DFT results

[r²SCAN] NdAu₂Al₂ [P4/nmm]: reflectance at 450 nm = 42 %, reflectance at 550 nm = 46 %, reflectance at 633 nm = 55 %, reflectance at 650 nm = 57 %
[r²SCAN] V₇Sn [I4/mmm]: lightness in the CIE L*a*b* color space = 77, color coordinate a* = 1, CIE 1976 b* coordinate = 1, CIELAB chroma = 2